Compound	Case	Method	Remark	Cu 2p3/2 core-level binding energy relative to EF (calibrated against one experimental peak) [eV]	EB(Cu 2p3/2) − EB(substrate Cu 2p3/2) [eV]
adsorbate-free Cu(111)	surface Cu atom (bonded to 9 Cu, and to C and Co of the adsorbate; 0.1 Å above the adsorbate-free surface's top heavy atom; one of 5 alike) beside intact adsorbed dicobalt hexacarbonyl tert-butylacetylene, areal coverage of 0.67 per square nanometer	PBEsol ΔSCF on r2SCAN+rVV10 geometries	its lab check passed, but had no case like this; partly dissociated, with a bond stretched by over 18%	932.94	0.13